DFT results

When a sheet of As4P3Br3 (+2.4% uniaxial strain along a shortest lattice vector, other dimensions held) is calculated with HSE06@PBE (remark: doubtful), the valence band maximum below the vacuum level is 5.78 eV.
When a sheet of BrISn (at the lattice parameters of PbBrI) is calculated with DFT (PBEsol) (remark: doubtful), the valence band maximum below the vacuum level is 6.30 eV.
When a sheet of P (-1.6% biaxial strain in its plane) is calculated with revPBE, the valence band maximum below the vacuum level is 4.99 eV.
When a sheet of AlGe2S5Sb (in-plane strain: +0.8%, biaxial) is calculated with DFT (PBEsol) (remark: doubtful), the valence band maximum below the vacuum level is 4.95 eV.
When a sheet of antimony trisulfide (in-plane strain: +2.25%, biaxial) is calculated with DFT (r2SCAN), the valence band maximum below the vacuum level is 5.59 eV.
When a sheet of gallium telluride (in-plane strain: -0.75%, biaxial) is calculated with DFT (PBE), the valence band maximum below the vacuum level is 5.33 eV.
When a sheet of gallium triiodide (at the lattice parameters of InI3) is calculated with DFT-LDA, the valence band maximum below the vacuum level is 6.42 eV.
We ran DFT-LDA on a sheet of ordered GeS0.5Se0.5 (in-plane strain: -1.2%, biaxial) (remark: doubtful) and found that its valence band maximum below the vacuum level is 4.75 eV.
When a sheet of BiSbSe4Sn is calculated with DFT (PBEsol), the valence band maximum below the vacuum level is 5.39 eV.
When a sheet of boron nitride is calculated with DFT (PBEsol), the valence band maximum below the vacuum level is 5.89 eV.
When a sheet of Bi2STe2 (in-plane strain: +1%, biaxial) is calculated with DFT (PBE), the valence band maximum below the vacuum level is 5.56 eV.
We ran HSE03 on a sheet of BiScSe4Sn (remark: doubtful) and found that its valence band maximum below the vacuum level is 6.25 eV.
When a sheet of GeBi2Se2Te2 is calculated with DFT (PBE) (remark: doubtful), the valence band maximum below the vacuum level is 5.18 eV.
We ran PBE+D3(BJ) on a sheet of In6SSe5 (uniaxial strain ε_xx = -1%, x ∥ shortest lattice vector) (remark: doubtful) and found that its valence band maximum below the vacuum level is 5.82 eV.
When a sheet of antimony telluride is calculated with PW91, the valence band maximum below the vacuum level is 4.79 eV.
When a sheet of arsenic triselenide is calculated with RPBE, the valence band maximum below the vacuum level is 5.10 eV.
When a sheet of tin selenide (in-plane strain: +1%, biaxial) is calculated with WC, the valence band maximum below the vacuum level is 4.44 eV.
When a sheet of molybdenum diselenide (in-plane strain: +1%, biaxial) is calculated with DFT (PBEsol), the valence band maximum below the vacuum level is 5.41 eV.
We ran DFT (PBEsol) on a sheet of tungsten dioxide and found that its valence band maximum below the vacuum level is 6.34 eV.
We ran HSE06@PBE on a sheet of ordered InTe0.5Se0.5 (remark: doubtful) and found that its valence band maximum below the vacuum level is 5.83 eV.
We ran PBE+D3(BJ) on a sheet of cadmium iodide and found that its valence band maximum below the vacuum level is 6.28 eV.
We ran revTPSS on a sheet of AuBr4Ga and found that its valence band maximum below the vacuum level is 5.52 eV.
We ran DFT (PBEsol) on a sheet of Hf2S8SnTi (uniaxial strain of +1% in the sheet plane, transverse to the shortest primitive vector) and found that its valence band maximum below the vacuum level is 6.34 eV.
We ran HSE06@PBE on a sheet of Bi2In2As3Br3 (remark: doubtful) and found that its valence band maximum below the vacuum level is 5.78 eV.
We ran DFT (r2SCAN) on a sheet of platinum ditelluride (uniaxial strain ε_xx = +0.75%, x ∥ shortest lattice vector) and found that its valence band maximum below the vacuum level is 4.91 eV.
We ran HSE06@PBE on a sheet of GaSb3Se4Te2 (in-plane strain: +1%, biaxial) (remark: doubtful) and found that its valence band maximum below the vacuum level is 5.39 eV.
When a sheet of lead selenide (uniaxial strain of +1% in the sheet plane, transverse to the shortest primitive vector) is calculated with DFT (PBEsol), the valence band maximum below the vacuum level is 4.40 eV.
When a sheet of GeSb2Se4 is calculated with SCAN (remark: doubtful), the valence band maximum below the vacuum level is 4.89 eV.
When a sheet of molybdenum trichloride (in-plane strain: +1.2%, biaxial) is calculated with HSE06@PBE, the valence band maximum below the vacuum level is 5.89 eV.
We ran MS2 on a sheet of gallium selenide and found that its valence band maximum below the vacuum level is 6.04 eV.
We ran DFT (r2SCAN) on a sheet of germanium monosulfide and found that its valence band maximum below the vacuum level is 5.34 eV.
When a sheet of FH6PSi is calculated with DFT (PBEsol) (remark: doubtful), the valence band maximum below the vacuum level is 7.25 eV.